DFT results

D022-TiGa3(100) surface, slab thickness = 5.6 Å | MACE-MPA-0 (machine-learned potential) | E_surf: 1.33 J m-2
Ti2CO(11-20) surface (R-3m), slab thickness = 4.5 Å | MACE-MPA-0 (machine-learned potential) | E_surf: 2.82 J m-2
CuSn4(110) surface (Ccce), slab thickness = 5.6 Å | DFT-PBE (remark: doubtful: it includes the strain energy of another functional's geometry) | E_surf: 0.29 J m-2
MnP-type ZrTe(010) surface, slab thickness = 5.7 Å | PET-OMat-S (machine-learned potential) | E_surf: 0.83 J m-2
Ga4AlP5(100) surface (Imm2), slab thickness = 5.8 Å | PET-MAD-S 1.6 (machine-learned potential) | E_surf: 0.96 J m-2
SnGeSeTe(11-20) surface (R3m), slab thickness = 8.4 Å | DFT-r2SCAN | E_surf: 0.24 J m-2
rhombohedral Bi (R-3m), (10-11) surface, 7.5 Å film | DFT-PBE | E_surf: 0.24 J m-2 [expt.: Bi (phase not stated): mean surface energy 0.5 J/m² (513 K)]
InAlO3(11-20) surface (R3c), slab thickness = 5.2 Å | DFT-PBE | E_surf: 1.09 J m-2
Sn2GeSeTe2 (P3m1), (11-20) surface, 4.3 Å film | TPSS (remark: doubtful: it includes the strain energy of another functional's geometry) | E_surf: 0.17 J m-2
AlHfN2F(11-20) surface (P-6m2), slab thickness = 10.0 Å | optB88-vdW (remark: doubtful: it includes the strain energy of another functional's geometry) | E_surf: 1.26 J m-2
SrSi2(001) surface (P4132), slab thickness = 9.8 Å | AM05 (remark: doubtful: it includes the strain energy of another functional's geometry) | E_surf: 0.94 J m-2
Cd2ZnTe3(100) surface (I-4m2), slab thickness = 4.5 Å | PET-OMat-S (machine-learned potential) | E_surf: 0.16 J m-2
LaIrGe3(100) surface (I4mm), slab thickness = 8.8 Å | optB88-vdW (remark: doubtful: it includes the strain energy of another functional's geometry) | E_surf: 1.00 J m-2
AlAs(110) surface, slab thickness = 6.1 Å | DFT-r2SCAN (remark: doubtful: it includes the strain energy of another functional's geometry) | E_surf: 0.91 J m-2
Rb2SiF6 (Fm-3m), (110) surface, 12.2 Å film | DFT-r2SCAN | E_surf: 0.21 J m-2
Fe4Ni(100) surface (C2/m), slab thickness = 17.5 Å | DFT-PBE | E_surf: 2.65 J m-2
rock-salt ZnO (Fm-3m), (001) surface, 8.5 Å film | MS2 (remark: doubtful: it includes the strain energy of another functional's geometry) | E_surf: 0.77 J m-2
Zn6As3BrCl2(10-10) surface (P31m), slab thickness = 6.2 Å | PET-MAD-S 1.6 (machine-learned potential) | E_surf: 0.28 J m-2
HfMoN2(11-20) surface (P-6m2), slab thickness = 8.9 Å | DFT-PBE | E_surf: 2.04 J m-2
Lu (P63/mmc), (0001) surface, 5.5 Å film | DFT-PBE | E_surf: 1.09 J m-2
CsSbF6 (R-3), (11-20) surface, 11.3 Å film | r²SCAN+D3(BJ) (remark: doubtful: it includes the strain energy of another functional's geometry) | E_surf: 0.17 J m-2
In2Ga3P2As3(010) surface (Imm2), slab thickness = 4.1 Å | DFT (LDA) (remark: doubtful: it includes the strain energy of another functional's geometry) | E_surf: 0.65 J m-2
HfZr2N3(010) surface (Immm), slab thickness = 6.8 Å | DFT-PBEsol | E_surf: 1.64 J m-2
alpha-Zr(11-20) surface, slab thickness = 4.8 Å | DFT-PBE | E_surf: 1.64 J m-2 [expt.: Zr (α (hcp), P63/mmc): mean surface energy 1.9 J/m²]
diaspore (HAlO2) (Pnma), (010) surface, 4.3 Å film | PET-MAD-S 1.6 (machine-learned potential) | E_surf: 1.81 J m-2 [expt.: HAlO2 (boehmite, Cmcm): mean surface energy 0.5 J/m²]
B27 TiSi(001) surface, slab thickness = 5.0 Å | WC (remark: doubtful: it includes the strain energy of another functional's geometry) | E_surf: 2.58 J m-2
ZrN (P63/mmc), (10-10) surface, 11.1 Å film | WC (remark: doubtful: it includes the strain energy of another functional's geometry) | E_surf: 2.51 J m-2
pyrite CuS2(001) surface, slab thickness = 11.4 Å | PBE+D3 (remark: doubtful: it includes the strain energy of another functional's geometry) | E_surf: 0.49 J m-2
LaCo2GeSi(100) surface (I4mm), slab thickness = 8.0 Å | PET-OMAD-S (machine-learned potential) | E_surf: 1.53 J m-2
Hf4ZrN5(010) surface (Immm), slab thickness = 9.1 Å | DFT-PBE | E_surf: 1.50 J m-2
trirutile Li2TiF6(001) surface, slab thickness = 4.5 Å | SevenNet-l3i5 (machine-learned potential) | E_surf: 0.27 J m-2
MoB4(110) surface (Immm), slab thickness = 5.1 Å | PET-OMat-S (machine-learned potential) | E_surf: 1.69 J m-2